Si at the Al position (Si_Al) in Ti2Fe2RhPtAl2 (P-4m2) (sublattice concentration 1/8) was studied in r2SCAN, where its density of states within about 0.4 eV of the Fermi level equals 0.378 states/eV per atom, its spin polarisation near the Fermi level equals 61.56 %, its net spin moment of the cell equals 5.003 μB and its largest spin moment on one atom equals 1.365 μB. Within r2SCAN, AuCu2Zn(100) surface (I-4m2) (7.5-Å-thick slab) is found to have a density of states within about 0.2 eV of the Fermi level of 0.286 states/eV per atom. Within PET-OMAD-S (machine-learned potential), Hf6Ga2N (P-3m1) is found to have a bulk modulus of 122 GPa. Within HSE06, Nb at the Cr position (Nb_Cr) in CrO2F2 (P2_1/c) (sublattice concentration 1/8) (remark: doubtful: it includes the strain energy of another functional's geometry) is found to have a substitution energy of -2.4 eV. Co at the Sn position (Co_Sn) in chalcopyrite ZnSnAs2 (sublattice concentration 1/10) was studied in r2SCAN (remark: doubtful: it includes the strain energy of another functional's geometry), where its substitution energy equals 1.6 eV. Within PBEsol, PdRuF6(10-10) surface (R-3) (7.2-Å-thick slab) is found to have a surface energy of 0.9 J/m². Al2B2P3Sb (R3m) was studied in HSE06, where its computed widest gap near the Fermi level equals 1.236 eV and its computed gap between filled and empty levels equals 1.236 eV. Within HSE06, the neutral Zr vacancy (V_Zr) (8-fold site) in LaZr2NbO8 (C2) (supercell size: 24 atoms) is found to have a computed widest gap near the Fermi level of 4.350 eV and a computed gap between filled and empty levels of 4.350 eV. Ga at the Be position (Ga_Be) in K2SrBe2F8 (R-3m) (sublattice concentration 1/8) was studied in HSE06, where its substitution energy equals 5.2 eV. ZrMoTe4 (Cm) was studied in rVV10, where its energy of formation equals -0.4 eV per atom. Ga4TeSeS2 (Pm) was studied in rVV10 (remark: without LO-TO splitting), where its top optical phonon equals 313 cm⁻¹. The neutral O vacancy (V_O) (site 1 of 8) in CaLa3Fe4O12 (Pm) (supercell size: 40 atoms) was studied in r2SCAN, where its largest shift of a host atom equals 0.135 Å.